{"formula": "4H-SiC", "case": "beryllium substitutional on silicon paired with a vanadium substitutional on silicon, 4H polytype, charge 0, spin 1/2, on the hexagonal site of Si and the quasi-cubic site of Si, about C1 symmetry, nucleus: V with 4 C at 1.85 to 1.97 Å, part of the defect, 4.45 Å from the atom with the most spin", "xc": "DD-PBE0 on HSE06 geometries", "Voronoi spin population of the atom [electrons]": 0.011}
{"formula": "monoclinic HfO2", "sg": "P21/c", "case": "C on O's site next to Sn on Hf's site, charge +1, spin 1/2, on the O site with 3 Hf at a mean 2.08 Å, about C1 symmetry, nucleus: Sn with 5 O at 2.06 to 2.19 Å and 1 C at 2.14 Å, part of the defect, 2.14 Å from the atom with the most spin", "xc": "hybrid DFT (HSE06)", "remark": "this charge is never the stable one", "Voronoi spin population of the atom [electrons]": -0.007, "s-projected spin magnetization within the atom's PAW sphere [electrons]": -0.015, "PAW-sphere p spin population of the atom [electrons]": -0.005, "Nd↑ − Nd↓ in the atom's PAW sphere [electrons]": 0.004, "f-electron spin density integrated over the atomic PAW sphere [electrons]": 0.003}